DFT results

CrPt5 [Cmmm] | HSE06 (remark: doubtful: it includes the strain energy of another functional's geometry) | formation energy: -0.28 eV/atom
Nb3WSeTe7 [Cm], Ta at the Nb position (site 2 of 3), 1 in every 9 substituted | r2SCAN+rVV10 (remark: doubtful: it includes the strain energy of another functional's geometry) | substitution energy: 0.40 eV
BaPt2Ga2 [P4/nmm] | r²SCAN | density of states within about 0.4 eV of the Fermi level: 0.498 states/eV per atom
Cs3H2F [I4/mmm], (100) surface, 10.8 Å film | LDA | electron affinity: 1.27 eV
MgPd5Zn2 [I4/mmm], (100) surface, 10.2 Å film | BEEF-vdW (remark: doubtful: it includes the strain energy of another functional's geometry) | surface energy: 1.29 J/m2
Sc10Ga3As3 [P-62m], Zn at the Ga position, 1 in every 6 substituted | r²SCAN | lattice constant a: 7.929 Å | lattice constant c: 5.915 Å | mean distance from the doped site to its 11 nearest neighbours: 2.986 Å | change in volume per atom: 0.060 %
Ag5Cu2Al7 [P-6m2] | SCAN | density of states within about 0.4 eV of the Fermi level: 0.255 states/eV per atom
CoCu6 [R-3] | r²SCAN | volume: 11.5 Å³/atom
ordered Cd0.5Zn0.5Se0.5Te0.5 [Pmn21], Ga at the Zn position, 1 in every 8 substituted | PET-OMAD-S (machine-learned potential) | substitution energy: 0.55 eV
WRh, (110) film, about 8 Å thick ({100} on the underlying cubic axes) | WC | work function: 4.83 eV
Ta2WB2, (100) film, about 12 Å thick (on the ordered crystal's own axes), with Mo for the outermost Ta | HSE12s | density of states within about 0.2 eV of the Fermi level: 0.356 states/eV per atom
AgAlO2 [Pna21], (100) surface, 8.0 Å film | r2SCAN+D3(BJ)-ATM | ionization energy: 5.53 eV
Sr2Pt3AuGe4 [P-4m2], Ag substituting for Au, 1 in 4 | GGA-PBEsol | density of states within about 0.4 eV of the Fermi level: 0.448 states/eV per atom
Ta2W3 [R-3m], (11-20) surface, 9.0 Å film | r2SCAN+SOC | density of states within about 0.2 eV of the Fermi level: 0.638 states/eV per atom
Sc2Au4ZnGa [R-3m], (10-10) surface plane, film thickness 4.0 Å | HSE06 | calculated band gap: 0.00 eV
ordered PtS0.2SeTe0.8 [P3m1], P at the Se position (site 2 of 5), 1 in every 15 substituted | rVV10 | substitution energy: 0.24 eV
HgZn2S3 [P3m1], (11-20) surface plane, film thickness 9.7 Å | GGA-PBEsol | ionization energy: 5.83 eV
SrHN [Pnma], (010) surface plane, film thickness 9.7 Å | PET-MAD-S 1.6 (machine-learned potential) | surface energy: 0.88 J/m2
TiTaMo4 [Cmmm] | PET-OMAD-S (machine-learned potential) | formation energy: -0.17 eV/atom
ordered Rb0.5K0.5C [Pnma], (010) surface plane, film thickness 11.4 Å | HSE06 | surface energy: 0.25 J/m2
MgV2Rh3 [P4/mmm], (101) surface plane, film thickness 10.9 Å | r2SCAN+rVV10 | work function: 4.24 eV
Co2AuTe4 [I41/amd], neutral H in an interstitial position, 28-atom host supercell | r²SCAN | largest shift of a host atom: 0.157 Å
Co3PtPd2 [C2/m], (100) surface, 16.4 Å film | r²SCAN | density of states within about 0.2 eV of the Fermi level: 0.886 states/eV per atom | spin polarisation near the Fermi level: -70.39 % | largest spin moment on one atom: 2.196 μB
BaCa3Pd [P63/mmc] | GGA-PBEsol (remark: without LO-TO splitting) | highest zone-center phonon frequency: 190 cm-1
V4CrMn3 [P4/mmm], (110) surface plane, film thickness 8.0 Å | GGA-PBEsol | work function: 4.84 eV
ScPd2AgGa2 [P-3m1] | GGA-PBEsol | elastic constant C33: 144.6 GPa | elastic constant C44: 38.17 GPa | Poisson's ratio (Hill average): 0.355 | longitudinal speed of sound in a polycrystal: 4.559 km/s | transverse speed of sound in a polycrystal: 2.161 km/s | elastic Debye temperature: 287.4 K
PdPbF6 [R-3m], (11-20) surface plane, film thickness 3.7 Å | r2SCAN+rVV10 | electron affinity: 6.54 eV
Y2CuAgSe4 [Pm] | r²SCAN | transverse speed of sound in a polycrystal: 1.946 km/s | elastic Debye temperature: 223.1 K
ordered Sc0.2In0.4Al0.4N [Cm] | r2SCAN+SOC | mean electron effective mass: 0.28 m_e
HfAgGe2 [P4/nmm], (101) surface, 10.7 Å film | HISS | calculated band gap: 0.00 eV
Zn2SiF8 [C2/m], (001) surface plane, film thickness 8.5 Å | GGA-PBEsol | electron affinity: 3.89 eV
La2FeAlO6 [I4/m], (100) surface plane, film thickness 10.8 Å | r²SCAN (remark: not the ground state) | ionization energy: 5.36 eV